DFT results

cubic diamond (carbon), cobalt substitutional, charge -1, spin 1, about C3v symmetry, nucleus: C with 3 C at 1.49 to 1.52 Å and 1 Co at 1.76 Å, 1.76 Å from the atom with the most spin, mean of 3 alike; HSE06 hybrid DFT; smallest-magnitude principal value of the ¹³C hyperfine tensor -5.67 MHz; A(¹³C) principal value (second largest in magnitude) -6.99 MHz; largest-magnitude principal component of the carbon-13 HFC tensor 21.8 MHz; part of the ¹³C hyperfine constant a$_{iso}$ due to core-electron spin polarization -9.64 MHz
4H-silicon carbide, sulfur-vacancy pair ($\mathrm{S_{C}}$–$\mathrm{V_{Si}}$), 4H polytype, charge +1, spin 3/2, on the hexagonal site of Si and the quasi-cubic site of C, about Cs symmetry, nucleus: C with 4 Si at 1.88 to 1.90 Å, 2.91 Å from the atom with the most spin, mean of 2 alike; HSE06 hybrid DFT (remark: a state with opposed spins is lower; the ground state is unsure); smallest-magnitude principal value of the ¹³C hyperfine tensor 4.79 MHz; A(¹³C) principal value (second largest in magnitude) 4.87 MHz; largest-magnitude principal component of the carbon-13 HFC tensor 9.20 MHz; part of the ¹³C hyperfine constant a$_{iso}$ due to core-electron spin polarization -1.35 MHz